Simulation summary

When thermal ALD of Rh on Rh(111) from Rh(EtCp)(CO)2, then H2 (doses: 10 Pa for 2 s then 100 Pa for 10 s, with 5 s purges) is calculated with a mean-field microkinetic model on rev-vdW-DF2 (worse than guessing on published processes) (remark: this model missed its lab check; the model has no sink for the precursor's carbon, so any that stays limits growth; the precursor may go on decomposing, so the real window may end far lower; the film may be impure; by-products leave only because the model's crowding weakens their binding; the window has gaps), the lowest deposition temperature within the ALD window, scanned from 50 to 400 °C is 125 °C.

We ran a mean-field microkinetic model on optB88-vdW//rev-vdW-DF2 (worse than guessing on published processes) on thermal ALD of Ru on Ru(0001) using RuOF$_{4}$ and HCHO (doses: 10 Pa for 2 s then 100 Pa for 10 s, with 5 s purges) (remark: this model missed its lab check; depends on steps whose barriers are unknown; the window has gaps; near this end, the outcome rests on a by-product's vapour pressure, which is very unsure) and found that its lowest deposition temperature within the ALD window, scanned from 50 to 400 °C is 150 °C.